Simulation summary

Q: What does r²SCAN+rVV10 give for O substituting for F in MgTl2MnF6 (Fm-3m) (1 in 18)?
A: The ΔE<sub>sub</sub> is 2.35 eV.

Q: What does DFT-r2SCAN give for a Ti<sub>V</sub> center (site 2 of 2) in V<sub>4</sub>AuC<sub>2</sub>S (No. 187) (site fraction 1/16)?
A: The ΔE<sub>sub</sub> is -0.88 eV.